an O vacancy with added NH near the interface of amorphous HfO2 on monolayer WS2, 1.1 Å into the amorphous HfO2 from interface 1 | HSE06+D3(BJ) (remark: one site in one model; shallow levels aren't counted; the passivant doesn't stay bonded at the defect) | stable defect charge at EF = EV of 1L-WS2: 2 e | stable charge state with the Fermi level at the conduction band minimum of monolayer WS2: 0.00 e